Crystal	System	Functional	Remark	Result
Mo(PF$_2$)$_2$* dissociation into Mo(PF$_2$)* and PF$_2$* on Mo(110)	-	harmonic transition-state theory on r²SCAN+rVV10//rev-vdW-DF2	the same calculation in rev-vdW-DF2 missed its lab check on barriers; only an estimate, as no saddle converged; a reactant or product has no intact minimum	log10 of the reverse rate coefficient in s⁻¹ per surface site at 300 °C, for unit coverages of the reacting species 8.7
bare W(110)	Mo(C6H6)2 adsorbed on a full inhibitor layer of (dimethylamino)trimethylsilane (bound by SiMe3(NMe2) → SiC5H14N* + ½ H2; 2.0 per nm²), less one molecule per cell,, 1.48 nm² cell, gas at 10 Pa	transition-state theory on optB88-vdW//r²SCAN+rVV10	not checked against measurements; a structure isn't fully relaxed; with estimated vibrations	common logarithm of the fraction of sites occupied by the intact molecule at equilibrium at 250 °C, disregarding reactions 0.0
two-atom system of uncharged Be and S in free space	lowest electronic state found, relative to the separated-atom limit	scalar-relativistic LDA	not checked against measurements	energy relative to the separated atoms at R = 0.7 Å 71.92 eV; energy relative to the separated atoms at R = 0.8 Å 47.51 eV; energy relative to the separated atoms at R = 0.9 Å 31.60 eV; energy relative to the separated atoms at R = 1 Å 19.82 eV; energy relative to the separated atoms at R = 1.1 Å 11.00 eV; energy relative to the separated atoms at R = 1.2 Å 4.789 eV
OH-terminated α-quartz SiO$_2$(0001) (geminal silanols, 9.7 OH/nm²)	etch step (*O)2SiF(OH) + HF(g) + NH3(g) → (*O)2SiF2 + H2O(g) + NH3(g) (HF replacing OH, with NH3 as the proton's relay), A$_{cell}$ = 1.44 nm²	RPBE//r²SCAN+rVV10	r2SCAN+rVV10 missed its lab check on barriers; a higher saddle may lie on the way; the saddle covers only a later part of the step; the saddle may be that of another motion	E(TS) − E(separated reactants) -0.05 eV